Calculations on the reaction CoCp(CO)2* → Co(cyclo[CCHCHCHCH])(CO)2* + H* on Si-terminated CoSi2(111) precovered with 1.3 Co(Cp) per nm² (1.49 nm² cell) with harmonic transition-state theory on RPBE//rev-vdW-DF2 yield a log10 of the backward rate constant in s⁻¹ (300 °C, per site at unit coverages) of 5.8 and a log10 of the reaction probability per collision from the gas (300 °C, if the layer doesn't block it) of -17.7.

With one-shot HSE06 on r²SCAN+rVV10 orbitals and geometries, we obtain for a freestanding ZrO2 membrane with (111) faces and 5 cation layers, derived from the polar oIII polymorph (Pca2_1) (polar axis c, with 1 HCl taken up on each face per 46 Å² cell) (remark: not checked against measurements; it may have no barrier to the lower form; sensitive to the arrangement of H; only metastable) a change in ionisation energy from the bare film (from the bulk band edge, mean of both faces) of 0.25 eV.

Calculations on a 6-atom Cu cluster on Ti(0001) (lowest form found, unreacted with the surface) with PBEsol (remark: the same calculation in r2SCAN+rVV10 missed its lab check; the program warned about an electronic state; the slab's magnetism may be an artefact) yield a binding energy per atom against isolated adatoms (positive if bound) of 0.22 eV, an energy per atom relative to the bulk metal of -0.03 eV, a binding energy per atom against free atoms (positive if bound) of 4.10 eV, an energy to split into adsorbed clusters of 4 and 2 atoms of 0.27 eV and an energy to split into adsorbed clusters of 3 and 3 atoms of 0.34 eV.

Calculations on an isolated neutral Mn–Kr atom pair (lowest electronic state found, relative to the separate atoms) with scalar-relativistic CCSD(T) (remark: not checked against measurements) yield an interaction energy (0.8 Å apart) of 306.8 eV, an interaction energy (0.9 Å apart) of 188.8 eV, an interaction energy (1 Å apart) of 120.4 eV, an interaction energy (1.1 Å apart) of 78.74 eV, an interaction energy (1.2 Å apart) of 52.41 eV and an interaction energy (1.3 Å apart) of 35.66 eV.

Calculations on aqueous [Co(C3H4N2)2(H2O)4]²⁺ (octahedral, quartet, ligand bound by 2 ring N, protonated at ring N ×2; ligand, in any protonation state: pyrazole) with ωB97M-V/SMD//B3LYP-D4 with 12 explicit outer waters yield a total intrinsic atomic orbital charge on the outer waters of 0.48 e.

Calculations on an O atom (bonded to 1 Ga and 3 Zn; 3.03 Å from the defect) at an O vacancy (charge +2; the missing O was bonded to 1 Ga and 3 Zn; nearest metals Zn at 2.0 Å, Zn at 2.5 Å, Zn at 2.7 Å, Ga at 2.8 Å and Ga at 3.1 Å) in a-InGaZnO (In:Ga:Zn = 1:3:6) with r2SCAN (remark: such values missed their lab check; a learned potential made the glass; includes a lasting rearrangement of the glass) yield a quadrupole coupling C_Q of ¹⁷O of 2.59 MHz and a field-gradient asymmetry η of 0.81.

With r²SCAN+rVV10 on rescaled rev-vdW-DF2 geometries, we obtain for oxygen replacing one host atom in the outermost plane of the tungsten (100) surface (O relaxes off the site) (remark: the same calculation in rev-vdW-DF2 missed its lab check on pure metals; metastable, as the impurity lies lower away from the site) a substitution energy (O taken from gaseous H2O minus H2, W returned to solid W) of -0.80 eV and a segregation energy (from the like site 4.6 Å deep, negative if this site is favored) of -4.42 eV.

With r²SCAN-D4//PBE0-D3(BJ), we obtain for the gas-phase reaction AsH2Ph → AsH + C6H6 (remark: not checked against measurements; the program warned about an electronic state; the products need a change of spin) an activation enthalpy at 298 K (one step) of 181.3 kJ/mol.

With r2SCAN, we obtain for S substituting for Si at the metastable form of the coincidence interface of Si-terminated NiSi2(111) with O-terminated α-quartz SiO2(0001) (one solute atom per 0.88 nm², matched at 7:4 surface cells, rotated by 19.1°, SiO2 strained by 2.4% and 2.4%) (remark: not checked against measurements; an idealized interface, with no sites tried inside the SiO2; the partner has distorted; the clean interface may be only metastable; the two sides sheared, so it depends on the coverage; the fracture surfaces are metastable; the conductor would break within itself first; the bare oxygen-rich face may have a lower form) a free-surface segregation energy from a substitutional site in bulk NiSi2 (negative if bound) (solute on the NiSi2 fracture surface) of -3.67 eV.

With transition-state theory on ωB97M(2)//PBE0-D3(BJ), we obtain for the gas-phase reaction Te(OiPr)2 → Te(OH)(OiPr) + propene (remark: not checked against measurements) a log10 of the high-pressure rate constant in s⁻¹ (200 °C) of -12.5, a log10 of the high-pressure rate constant in s⁻¹ (300 °C) of -7.8 and a log10 of the high-pressure rate constant in s⁻¹ (400 °C) of -4.6.

Calculations on the reaction Si2H6(g) → SiH3* + SiH3* (dissociative adsorption; SiH3 goes to the C atom and SiH3 to the Si atom) at an atom of a step's edge and a top atom bonded to it (bare Si and bare C) on otherwise H-terminated 4H-SiC(000-1) with bilayer steps (2.62 nm² cell) with r²SCAN+rVV10 (remark: not checked against measurements; other bonds change too; the product isn't quite the equation's) yield a reaction energy (from the separated reactants to the product) of -1.49 eV.

With rev-vdW-DF2 on r²SCAN+rVV10 geometries, we obtain for one Xe atom in Si4O5N2 glass (at one cell's bottleneck, in a ring of 8 Si, 3 N and 5 O atoms, centred 1.74 Å from the nearest atom of the undisturbed glass, closest contact Xe to O 2.68 Å) (remark: not checked against measurements; a learned potential made the glass) a barrier to permeation (highest point of the easiest path through the glass, relative to the free gas) of 2.66 eV and a barrier to diffusion (highest point of the easiest path through the glass, relative to the lowest site) of 2.18 eV.